Task: estimate the r2SCAN+rVV10 result for the ligand transfer F* + WCl6 → Cl* + WFCl5, which hands Cl to a top Li atom (originally bonded to 5 F) on LiF(100) slab (1.18 nm² surface cell).
Answer: interatomic Cl-Li distance in the activated complex (bond made by the reaction) 2.65 angstrom, interatomic W-F distance in the activated complex (bond made by the reaction) 1.95 angstrom, tungsten-chlorine distance in the transition-state geometry, for the bond that breaks 2.59 angstrom, length of the shortest of 5 scissile F-Li bonds in the transition-state geometry 1.82 angstrom, F–Li separation at the saddle point (longest of 5 bonds broken in the reaction) 3.99 angstrom and lower limit of the imaginary vibrational frequency at the transition state 26 cm-1